First-principles data

1. cubic K₂CdPdF₆ (potassium cadmium palladium fluoride) [Fm3̄m, no. 225]: DFT (r2SCAN) density-of-states mass of conduction electrons 2.0 m0, effective density of states in the conduction band at room temperature 7e+19 per cm³, separation between the lowest conduction band and the next one of the same spin 0.34 eV, hole effective mass m_p* 1.2 m0, effective hole mass for density of states calculations 2.5 m0, effective density of states in the valence band at room temperature 9.9e+19 per cm³
2. tetragonal VInSn₄ intermetallic [P4/mcc, no. 124]: DFT (r2SCAN) (remark: metallic, and in good metals electrons carry most of the heat) Pugh's ratio B/G 2.03, longitudinal sound velocity v_L 3.30 km s⁻¹, transverse acoustic velocity 1.80 km s⁻¹, average sound speed v_avg 2.00 km s⁻¹, Debye characteristic temperature 206 K, minimum lattice thermal conductivity κ_min 0.46 W/m-K